Computed values

r²SCAN predicts that neutral antisite ruthenium on the aluminum sublattice (site 2 of 2) in Ba₂RuAlO₆ in R-3m, #166 (40-atom cell) (remark: not the ground state) has a mean outward displacement of first-shell atoms from the defect site of 0.095 Å and a maximum host-atom displacement of 0.104 Å.
r²SCAN predicts that a nitrogen dopant on an oxygen site (1-fold site) in AgCrO₃F in C2/m, #12 (16.7% N) has a total spin magnetic moment of the cell of 1 μ_B and a maximum site-projected spin moment of 0.353 μ_B.
r²SCAN gives a lutetium dopant on a titanium site (8-fold site) in Ti₅Sn₃ in P6₃/mcm, #193 (1 in 20) an a-axis lattice constant of 8.076 Å, a c-axis lattice parameter of 5.483 Å, an average nearest-neighbor distance at the 8-coordinate dopant site of 2.893 Å and a relative change in volume per atom of 1.976 %.
HSE gives neutral antisite nickel on the copper sublattice (next to 8 Cu and 2 Ni) in LaNiCu₁₁ in P-1, #2 (26-atom cell) an electronic DOS in a window of about ±0.4 eV centered on the Fermi energy of 0.287 states/eV per atom.